Simulation summary

r²SCAN+rVV10 gives cleavage on the (0001) plane of hexagonal C (carbon) (No. 194) (graphitic structure, cut between atomic planes 3.33 Å apart) a rigid-body separation energy E$_{sep}$ at a crack opening of 0.15 Å of 0.011 J/m², a rigid-body separation energy E$_{sep}$ at a crack opening of 0.3 Å of 0.038 J/m², a rigid-body separation energy E$_{sep}$ at a crack opening of 0.45 Å of 0.073 J/m², a rigid-body separation energy E$_{sep}$ at a crack opening of 0.52 Å of 0.090 J/m², a rigid-body separation energy E$_{sep}$ at a crack opening of 0.6 Å of 0.109 J/m² and a rigid-body separation energy E$_{sep}$ at a crack opening of 0.8 Å of 0.155 J/m².
r²SCAN with semicore states gives an O atom (bonded to 4 In at 2.09 to 2.23 Å) in non-crystalline In$_{2}$O$_{3}$ (defect-free, quenched sample 4) (remark: such values missed their lab check; a learned potential made the glass; the sign means little, as η is near 1) a C_Q (e²qQ/h) of ¹⁷O of 0.87 MHz.
r²SCAN gives an O atom (neighbours Ga at 1.93 Å (which has 4 O), Zn at 1.97 Å (4 O), In at 2.24 Å (5 O), In at 2.25 Å (4 O); 2.79 Å from the defect) at an O vacancy (charge 0; the missing O was bonded to 1 In and 2 Ga; nearest metals In at 1.1 Å, Ga at 1.5 Å, Ga at 3.2 Å, Ga at 3.3 Å and Ga at 3.4 Å) in amorphous In-Ga-Zn oxide (In:Ga:Zn = 1:4:1) (remark: not checked against measurements; a learned potential made the glass; includes a lasting rearrangement of the glass; with the core hole its sign may differ) an O 1s BE shift (initial state only) vs. mean O BE of the defect-free film of 0.49 eV and an O 1s binding energy shift without final-state effects, relative to the same atom in the absence of the defect of 0.65 eV.
r²SCAN-D4/SMD//B3LYP-D4 predicts that the aqueous-phase reaction between HF and SiH$_{3}$(GeH$_{3}$) forming SiH$_{3}$F and GeH$_{4}$ (undissociated molecules at 1 mol/L in pure water, no explicit solvent) (remark: checked against only a few measurements; the continuum hydrates HF too weakly) has a ΔG$_{rxn}$ at 25 °C of -96.2 kJ/mol.
a collision-limit estimate on ωB97M(2)//PBE0-D3(BJ) gives the gas-phase reaction Al(OAc)3 → Al(OAc)2 + OAc (remark: not checked against measurements) an upper-limit estimate of log10(k$_{∞}$ / s⁻¹) at T = 200 °C of -44.1, an upper-limit estimate of log10(k$_{∞}$ / s⁻¹) at T = 300 °C of -32.9 and an upper-limit estimate of log10(k$_{∞}$ / s⁻¹) at T = 400 °C of -25.0.
r²SCAN+rVV10//rev-vdW-DF2 predicts that the conversion of adsorbed NH$_{3}$ and adsorbed oxygen into adsorbed NH$_{2}$ and adsorbed OH on Mo(321) (remark: the same calculation in rev-vdW-DF2 missed its lab check; a lower minimum lies just before the saddle) has an activation energy E$_{a}$ (reference: reactants adsorbed separately) of 0.62 eV.
rev-vdW-DF2 predicts that an ordered monolayer of the thiol C6HF5S (R-SH → RS* + ½ H2, R = pentafluorophenyl) on clean copper (111) surface (2.6 molecules per nm², 1 per cell) (remark: this kind of calculation missed its lab check; without the metal adatoms that real thiolates bind; such changes were mostly too negative) has an overlayer-induced change in work function ΔW of 0.13 eV.
scalar-relativistic r²SCAN gives an isolated pair of neutral V and Rh atoms (lowest electronic state found, the interaction energy over the bare nuclei's repulsion) (remark: not checked against measurements; r2SCAN's free V atom has a configuration that isn't the lowest in CCSD(T)) a screening function Φ(R = 0.9 Å) of 0.0105, a screening function Φ(R = 1 Å) of 0.00690, a screening function Φ(R = 1.1 Å) of 0.00445, a screening function Φ(R = 1.2 Å) of 0.00276, a screening function Φ(R = 1.3 Å) of 0.00159 and a screening function Φ(R = 1.4 Å) of 0.000799.